Computed values

Formula; Space group; System; Theory; Remark; Isotropic ¹¹⁹Sn hyperfine coupling constant A_iso [MHz]; Anisotropic part (A∥ − a)/2 of the ¹¹⁹Sn hyperfine interaction [MHz]
rutile SnO2; P42/mnm; interstitial O, charge +1, spin 1/2, about C1 symmetry, nucleus: Sn with 6 O at 2.04 to 2.09 Å, 3.41 Å from the atom with the most spin; r2SCAN on HSE06 geometries; the isotropic part lacks core polarization; -5.16; -0.74